First-principles data

harmonic transition-state theory on r2SCAN+rVV10//rev-vdW-DF2 gives the reaction Ru(PhEt)* → Ru(cyclo[C(CH2CH2)CHCHCHCHCH])* + H* on Ru(10-15) precovered with 13.3 O per nm² (1.35 nm² cell, PhEt: ethylbenzene) (remark: the same calculation in rev-vdW-DF2 missed its lab check on clean surfaces' barriers; the layer rearranges into a higher form than its reference, and a lower one may exist; the surface itself rearranges; the search may have missed a lower arrangement of the layer) a log10 of the backward rate constant in site⁻¹ s⁻¹ at 300 °C and unit coverages of 5.2.
r2SCAN ΔSCF gives a-In-Zn-O (cation ratio In:Zn = 1:5) (defect-free, quenched sample 4) (remark: such values missed their lab check; a learned potential made the glass) a shift of the mean ΔBE (O 1s − In 3d) from its value in crystalline In2O3 of -0.07 eV and a shift of the mean ΔBE (O 1s − Zn 2p) from its value in crystalline ZnO of -0.39 eV.
RPBE//rev-vdW-DF2 predicts that the reaction CpH* → (Cp)* + H* on Cu(111) (remark: not checked against measurements) has a reaction energy for separately adsorbed reactants and products of -0.25 eV.
r2SCAN+rVV10 predicts that the 180° polarization domain wall with (100) as its wall plane in ferroelectric tetragonal Pb0.667Ca0.333TiO3 (one random arrangement of 180 sites) (remark: not checked against measurements; the walls aren't all flat) has an areal energy density of the domain wall of 170 mJ/m² and a mean domain-wall motion barrier (rigid planar wall, one step) of 143 mJ/m².
LAK + Landauer transport predicts that ruthenium at the symmetric [-111] tilt boundary Σ7 (321) of bcc molybdenum (substituting for Mo, 2.69 solute atoms per nm²) (remark: the same calculation in r2SCAN missed its lab check on pure metals' clean boundaries; the solute changed the boundary's structure; may not be converged) has an increase in resistance-area product over the clean boundary of 0.061 fΩ m², an AR of 0.863 fΩ m², a mean reflection coefficient for electrons of 49.7 % and a G/A (Landauer) of 0.5758 ×10¹⁵ S/m².
r2SCAN with HSE06 band edges gives Zr_Si in Si2CN4 [Aea2, #41] (remark: a further charge may be stable) a highest stable charge state of 0.00 e.
r2SCAN ΔSCF on r2SCAN+rVV10 geometries gives a C atom (bonded to 3 C, and to Hf of the surface) of intact adsorbed Ru(EtCp)2 on pristine monoclinic HfO2(001) (coverage 0.95 per nm²) (remark: not checked against measurements; the surface is metastable, as it has a lower form; partly dissociated, with a bond stretched by over 18%; a bond of the surface opens) an initial-state part of the C 1s shift (relative to C bonded to 3 C and Ru in gaseous Ru(EtCp)2) of 1.14 eV.
r2SCAN+rVV10 gives a SnS2 monolayer capped by ZrSSe (Se-Zr-S from the bottom), with the cap layer shifted 5/12 of the long in-plane cell diagonal from AbC CbA stacking (sites lettered from the bottom, anions in capitals, strained to a common lattice, AbC AcB is at 1/3) (remark: not checked against measurements) an energy measured from that of the AbC AcB stacking sequence of 6.37 meV per unit cell, an interlayer gap Δz between the interfacial atomic planes of 3.192 Å and an electrostatic potential difference (vacuum above minus vacuum below) of 79.7 mV.